Crystal, Space group, Case, Method, Volume per atom [Å^3/atom]
Ca3LaSi8, P-4m2, -, PET-OMat-S (machine-learned potential), 21.2
Ag4Cu3In3, Amm2, under 5 GPa, PET-OMat-S (machine-learned potential), 17.0